DFT results

cubic Y3Cu3Sb4 [I-43d], (1 0 0) slab, half a layer of YCu termination above 2 Sb, from the bulk band edges
functional: r2SCAN meta-GGA
electron affinity: 3.80 eV